{"compound": "MnReB", "space_group": "Pnma, #62", "method": "r²SCAN", "formation energy per atom [eV per atom]": -0.3}
{"compound": "YEuN2", "space_group": "P4/mmm, #123", "method": "r²SCAN", "formation energy per atom [eV per atom]": -1.5}